First-principles data

At the r2SCAN + transition-state theory with a kT/h prefactor level, a C dangling bond (backed by three Si, a C adatom over a second-layer C) near the interface of nitrided SiO2 on the polar faces of 4H-SiC (0.5 Å into the amorphous SiO2 from interface 1, the Si face, (0001), of 4H-SiC against nitrided SiO2, total charge +1, reaction: C-H + H on an anion → bare C + H2) (remark: one path at one site in one model; the bonds that change differ from those named; an end point may not be fully relaxed; more than one step, with one saddle converged; the same calculation in HSE06 missed its lab check) shows a log10 of the zero-point-corrected reverse rate per second (at 125 °C) of 0.3 and a log10 of the zero-point-corrected reverse rate per second (at 400 °C) of 5.7.

At the r2SCAN+rVV10 + transition-state theory with a kT/h prefactor level, a Si dangling bond (backed by three Si, a centre of the Pb family) near the interface of SiO₂/Si(001) interface (model 2) (1.2 Å into the Si from interface 2, total charge 0, reaction: Si-H + HF → Si-F + H2) (remark: one path at one site in one model; the products have a lower arrangement; not checked against measurements) shows a log10 of the zero-point-corrected reverse rate per second (at 125 °C) of -10.5 and a log10 of the zero-point-corrected reverse rate per second (at 400 °C) of -0.7.